1. Mo₃WS₅Se₃ (Pm): GFN1-xTB (tight binding) (remark: doubtful: it relaxed to a cell whose proportions differ from the given one's by over 8%; without LO-TO splitting) maximum zone-center phonon frequency (no LO-TO splitting) 404 cm⁻¹
2. AlB₃As₄ (Imm2): PBE+D3(BJ) formation enthalpy 0.56 eV/atom
3. Se₅Te (C2), +1.5% biaxial strain in the (010) plane: SevenNet-l3i5+D3(BJ) (machine-learned potential) E_strain 1.691 meV per atom, mean in-plane stress σ_∥ (positive = tensile) 0.676 GPa
4. ZrGeSiO6 (P2): DFT (PBEsol) (remark: doubtful: it includes the strain energy of another functional's geometry) formation enthalpy -2.44 eV/atom